reaction MoH2Cp2* → MoH2(cyclo[CCHCHCHCH])(Cp)* + H* on Mo(321) precovered with 10.8 H per nm², 1.67 nm² cell by harmonic transition-state theory on optB88-vdW//rev-vdW-DF2 (remark: the same calculation in rev-vdW-DF2 missed its lab check on clean surfaces' barriers; an adsorbate's ring lies on the surface, and has nearly left its metal; may be too fast, as any rise to the separated fragments isn't counted) -> lg(k_fwd/s⁻¹) at 200 °C 9.6, lg(k_fwd/s⁻¹) at 300 °C 10.1, lg(k_fwd/s⁻¹) at 400 °C 10.5
the reaction Al(C2H5)3* → Al(C2H5)2* + C2H5* on Al/Ni-terminated NiAl(110) precovered with 1.2 iPr-dad per nm², 1.64 nm² cell, iPr-dad: 1,4-diisopropyl-1,4-diazabutadiene by harmonic transition-state theory on rev-vdW-DF2 (remark: this method missed its lab check on clean surfaces' barriers; no saddle, and the path may rise further; may be too fast, as any rise to the separated fragments isn't counted) -> lg(k_fwd/s⁻¹) at 200 °C 12.2, lg(k_fwd/s⁻¹) at 300 °C 12.4, lg(k_fwd/s⁻¹) at 400 °C 12.6, log10(reaction probability per collision from the gas) at 300 °C, site blocking by the layer ignored 0.0
Ir(100) surface reaction Ir(cyclo[CH2CHCHCHCHCH])(EtCp)* → Ir(EtCp)* + cyclo[CH2CHCHCHCHCH]* by harmonic transition-state theory on r²SCAN+rVV10//rev-vdW-DF2 (remark: the same calculation in rev-vdW-DF2 missed its lab check on barriers; an adsorbate's ring lies on the surface, and has nearly left its metal) -> lg(k_fwd/s⁻¹) at 200 °C 5.2, lg(k_fwd/s⁻¹) at 300 °C 6.5, lg(k_fwd/s⁻¹) at 400 °C 7.5
SiH3N(CH3)2(ads) → SiH2N(CH3)2(ads) + H(ads) on Mo3Si(110) (Si termination, O precoverage 16.3 nm⁻²), 1.35 nm² cell by harmonic transition-state theory on r²SCAN+rVV10//rev-vdW-DF2 (remark: the same calculation in rev-vdW-DF2 missed its lab check on clean surfaces' barriers; the surface itself rearranges; the layer rearranges into a lower form than its reference; it may split as it lands; counts from the reactant's rearranged layer; the top may be too high, as its layer is in a higher form than the reactant's; the search may have missed a lower arrangement of the layer; may include a further rebuilding of the surface; may be too fast, as any rise to the separated fragments isn't counted) -> lg(k_fwd/s⁻¹) at 200 °C -0.5, lg(k_fwd/s⁻¹) at 300 °C 1.9, lg(k_fwd/s⁻¹) at 400 °C 3.6